DFT results

We ran hybrid DFT (HSE06) on the Ga–Fe complex (Ga_Si–Fe_i) in Si-I (charge +1, spin 2, about Cs symmetry, nucleus: Si with 4 Si at 2.36 to 2.40 Å and 1 Fe at 2.89 Å, 2.89 Å from the atom with the most spin, mean of 2 alike) (remark: the isotropic part lacks core polarization) and found that its ²⁹Si HFC A_xx (principal value of smallest magnitude) is -4.86 MHz, its intermediate-magnitude principal value of the ²⁹Si hyperfine tensor is -4.88 MHz and its ²⁹Si principal hyperfine coupling constant of largest magnitude is -6.62 MHz.
When the As–F complex (As_Si–F_O) in alpha-quartz SiO2 (charge -1, spin 1/2, about C1 symmetry, nucleus: Si with 4 O at 1.60 to 1.63 Å, 3.0 Å from the atom with the most spin) is calculated with hybrid DFT (HSE06) (remark: this charge is never the stable one; the isotropic part lacks core polarization), the ²⁹Si HFC A_xx (principal value of smallest magnitude) is -9.69 MHz, the intermediate-magnitude principal value of the ²⁹Si hyperfine tensor is -9.98 MHz and the ²⁹Si principal hyperfine coupling constant of largest magnitude is -12.9 MHz.
When the O–O complex (O_i–O_i) in 4H-SiC (4H polytype, charge +1, spin 1/2, about Cs symmetry, nucleus: Si with 2 O at 1.58 to 1.70 Å and 2 C at 1.78 Å, 2.61 Å from the atom with the most spin) is calculated with hybrid DFT (HSE06) (remark: this charge is never the stable one; the isotropic part lacks core polarization), the ²⁹Si HFC A_xx (principal value of smallest magnitude) is -13.1 MHz, the intermediate-magnitude principal value of the ²⁹Si hyperfine tensor is -14.3 MHz and the ²⁹Si principal hyperfine coupling constant of largest magnitude is -29.4 MHz.
We ran hybrid DFT (HSE06) on the P–H complex (P_Si–H_i) in beta-Si3N4 (P63/m) (charge -1, spin 1/2, about C1 symmetry, nucleus: Si with 4 N at 1.73 to 1.75 Å, 2.91 Å from the atom with the most spin) (remark: this charge is never the stable one; the isotropic part lacks core polarization) and found that its ²⁹Si HFC A_xx (principal value of smallest magnitude) is -25.2 MHz, its intermediate-magnitude principal value of the ²⁹Si hyperfine tensor is -25.7 MHz and its ²⁹Si principal hyperfine coupling constant of largest magnitude is -31.3 MHz.
When Zn on Si's site in Si2N2O (Cmc21) (charge 0, spin 1, about C1 symmetry, nucleus: Si with 1 O at 1.61 Å and 3 N at 1.71 to 1.73 Å, 1.73 Å from the atom with the most spin) is calculated with hybrid DFT (HSE06) (remark: the isotropic part lacks core polarization), the ²⁹Si HFC A_xx (principal value of smallest magnitude) is 15.3 MHz, the intermediate-magnitude principal value of the ²⁹Si hyperfine tensor is 15.6 MHz and the ²⁹Si principal hyperfine coupling constant of largest magnitude is 16.0 MHz.